Computed values

HSE run on triclinic BaLaNbO6Zn [P1, No. 1], neutral vacant oxygen site (site 5 of 6), 40 atoms per supercell finished: calculated largest gap near EF = 2.558 eV, calculated energy separation between the highest filled and lowest empty states = 2.558 eV